Computed values

## TlSmMo₂O₈ [No. 60]
HSE06 results
remark: 4f levels left out
computed lowest direct bandgap: 4.46 eV
computed band gap including spin-orbit coupling: 4.30 eV
computed minimum vertical band gap in the presence of SOC: 4.44 eV